Simulation summary

We ran PET-MAD, on a structure that it relaxed and DFT didn't on the (101̄0) surface of Li₂PaI₆ (P3̄1c, #163) (slab: large) and found that its MLIP adsorption energy of CO (MLIP-relaxed structure) is -0.26 eV.